First-principles data

| Compound | Space group | System | Method | Remark | Result |
|---|---|---|---|---|---|
| Ru | P6<sub>3</sub>/mmc, No. 194 | ordered alloy with aluminum at a site fraction x = 1/16 on the ruthenium sublattice, P-6m2 Ru<sub>15</sub>Al cell, zero net charge, [0001] tensile loading, transverse and shear stresses relaxed | r²SCAN | run without spin, though a magnetic state lies lower at the highest stress | separation of the neighboring ruthenium atoms pulled apart most under tensile loading to 0% strain 2.636 Å; separation of the neighboring ruthenium atoms pulled apart most under tensile loading to 1% strain 2.652 Å; separation of the neighboring ruthenium atoms pulled apart most under tensile loading to 2.5% strain 2.678 Å; separation of the neighboring ruthenium atoms pulled apart most under tensile loading to 5% strain 2.727 Å; separation of the neighboring ruthenium atoms pulled apart most under tensile loading to 7.5% strain 2.785 Å; separation of the neighboring ruthenium atoms pulled apart most under tensile loading to 10% strain 2.907 Å |
| oxidation of the In–As bond in the InAs cluster model In(OH)<sub>2</sub>(H<sub>2</sub>O)-AsH<sub>2</sub> by H<sub>2</sub>O<sub>2</sub> in aqueous solution | - | stepwise oxidation mechanism, 2 additional explicit waters, etchant concentration 1 mol/L | ωB97M-V/SMD//B3LYP-D4 | this method missed its lab check; probably too high, as this functional overestimates saddles with a long O-O bond; includes the metal's uptake of water; the metal may hold too few waters | E<sub>el</sub>(TS2) − E<sub>el</sub>(separated reactants) for As-O bond formation, In-As and O-O bond cleavage and H transfer 62.7 kJ mol⁻¹ |
| tetragonal (P42/nmc) ZrO2 with Be on 3.12% of the cation sites and compensating vacancies on 1.56% of the O sites | - | clamped to the polar phase's (111) plane at 0% biaxial strain, in its own lowest orientation, one quasi-random Zr31BeO63 cell | HSE06 on r2SCAN+rVV10 geometries | not checked against measurements | ΔE<sub>HOMO</sub> relative to the polar Pca2_1 film, aligned at the anions -0.08 eV; conduction-band-minimum shift from the polar Pca21 film's value, anion-aligned 0.41 eV |
| one Sc atom on free-standing monolayer 1H-WSe2 with a vacancy of one W and three of its Se neighbours (cut from the upper face) | - | - | RPBE on r2SCAN+rVV10 geometries | the same calculation in r2SCAN+rVV10 missed its lab check | E<sub>b</sub> at the lowest-energy site, relative to the free atom (positive = bound) 5.63 eV; energy at the penetration transition state, referenced to the free atom -5.19 eV; energy of the lowest-energy site referenced to the adatom on the pristine sheet -4.72 eV; energy at the through-sheet saddle point with respect to an adatom on the defect-free sheet -4.28 eV |
| single oxygen vacancy with 2 extra H near the amorphous HfO<sub>2</sub>/amorphous SiO<sub>2</sub> heterointerface (model 2) | - | 1.0 Å from interface 1 on the amorphous HfO<sub>2</sub> side | r²SCAN | one site in one model; a metastable level in HSE06; the passivant doesn't stay bonded at the defect; a nearby site is lower; a lower state of another sort isn't counted; the same calculation in HSE06 missed its lab check | +4/+3 CTL referenced to the VBM of amorphous HfO<sub>2</sub> 3.28 eV |
| zinc-blende GaAs | F-43m, No. 216 | O<sub>As</sub>–Mg<sub>Ga</sub>, charge -2, Cs symmetry, local vibrational mode: the 3rd highest of 3 | RPBE at r2SCAN's lattice | - | harmonic frequency calculated in the 64-atom host supercell with one k-point 307 1/cm |
| a CuInP2S6-type monolayer of CuBiP2Se6 | - | relaxed from a polar start, dipole pointing up | LDA | not checked against measurements; another form is lower than the polar one | E<sub>VBM</sub> − E<sub>vac</sub> (top side) -5.623 eV; vacuum-aligned CBM (top-side vacuum reference) -4.366 eV |
| NiCl adsorbed on the Al-terminated Ni<sub>2</sub>Al<sub>3</sub>(10-11) surface | - | - | RPBE//rev-vdW-DF2 | the same calculation in rev-vdW-DF2 missed its lab check | formation energy with Ni(s), HCl(g) and H<sub>2</sub>(g) as reference states -2.10 eV |
| In-Ga-O in the amorphous phase (In:Ga at. ratio 1:5) | - | O atom (bonded to 3 Ga; 3.53 Å from the defect) at an O vacancy with two H 4.2 and 7.2 Å away (charge +2; as one H on metal and a hydroxyl; the missing O was bonded to 3 Ga; the metals nearest to the vacant site are Ga at 1.9 Å, Ga at 2.2 Å, Ga at 2.3 Å, Ga at 3.0 Å and Ga at 3.0 Å) | HSE06 on r2SCAN geometries | such values missed their lab check; a learned potential made the glass | ¹⁷O NMR quadrupolar coupling parameter C_Q 5.68 MHz |
| the gas-phase reaction Al(SiH3)Cl2 → AlCl2 + SiH3 | - | - | a collision-limit estimate on ωB97M(2)//PBE0-D3(BJ) | not checked against measurements | common logarithm of an upper bound on the high-pressure-limit rate constant in s⁻¹ at 200 °C -14.6; common logarithm of an upper bound on the high-pressure-limit rate constant in s⁻¹ at 300 °C -8.9; common logarithm of an upper bound on the high-pressure-limit rate constant in s⁻¹ at 400 °C -5.0 |
| Rh in place of one Cu atom 5.4 Å below the Cu(100) surface | - | - | rev-vdW-DF2 | - | Rh height above the topmost atoms of the clean surface -5.34 Å; off-site relaxation distance of rhodium 0.02 Å; r(Rh–nearest Cu) 2.57 Å; Bader net atomic charge Q(Rh) -0.38 e; maximum host-atom displacement 0.05 Å |
| SiF<sub>2</sub>I<sub>2</sub>(ads) → SiF<sub>2</sub>I(ads) + I(ads) on Ti<sub>5</sub>Si<sub>3</sub>(0001) with mixed Si/Ti termination | - | - | optB88-vdW//rev-vdW-DF2 | the same calculation in rev-vdW-DF2 missed its lab check; the program warned about an electronic state; an adsorbate has partly split; it probably has a faster way to split | intrinsic activation energy of the surface step, from the adsorbed reactant 0.14 eV |
| HfZrO<sub>4</sub> | Pc, No. 7 | S<sub>O</sub>, on the O sublattice with 2 Hf and 1 Zr neighbours, average bond length 2.11 Å, total magnetization 0 μB for q = +4 and 1 μB for q = +3, in a metastable structure at q = +4 | r²SCAN | it has rearranged away from the named sites; one charge is never the lowest (negative U) | mass-weighted atomic displacement between the relaxed +4 and +3 charge states 3.66 amu^½ Å; maximum displacement of any atom between the q = +4 and q = +3 geometries 0.28 Å |
| hydroxylated monoclinic HfO<sub>2</sub> (-111) facet with 2.3 terminal OH and 2.3 μ-OH groups per nm² | - | C atom (in C11H19O2; bonded to O and 2 C; one of 2 alike) of reacted 2,2,6,6-tetramethyl-3,5-heptanedione (enol) (split into C11H19O2 (on Hf) and H (on O)), adsorbed at an areal density of 0.57/nm² | r2SCAN on r2SCAN+rVV10 geometries | other products may be lower | initial-state Bader charge of C (no core hole) 0.74 e; Bader charge on core-ionised C, counting the hole's positive charge -0.37 e; increase in the adsorbate's Bader electron population with the core hole (an overestimate of the charge transfer) 0.17; peak-to-peak variation of the initial-state carbon 1s shift among like atoms 0.14 eV |
| amorphous Ta2O5 with 4.7 OH per nm² | - | surface O atom (bonded to H and Ta, and to Al of the adsorbate; 0.8 Å below the adsorbate-free surface's top heavy atom) beside the adsorbed product of the step O-H* + O-AlMeCl* → (O)2AlCl* + CH4 (earlier: AlMe2Cl monomer binds at O-H and loses Me as CH4), coverage 0.79 per nm² | PBEsol ΔSCF on r2SCAN+rVV10 geometries | its lab check passed, but had no case like this; one small patch, and a learned potential made the glass; the surface is metastable, as it has a lower form; the product may have lower forms | BE(O 1s) relative to E<sub>vac</sub> of the surface prior to adsorption (single-line experimental calibration) 537.60 eV; ΔE<sub>B</sub>(O 1s) relative to the substrate line 2.26 eV |
| reaction SiHCl3* → SiCl3* + H* on Si-terminated PtSi(011) (axes b < a < c) precovered with 3.8 CH2CHCH2 per nm² | - | 1.58 nm² surface supercell | RPBE//rev-vdW-DF2 | the barrier may be too high, as the path starts above the reactants' lowest state; it binds differently on the clean surface | ΔE<sub>TS</sub> relative to the clean surface (gas-phase reference for both) 1.06 eV |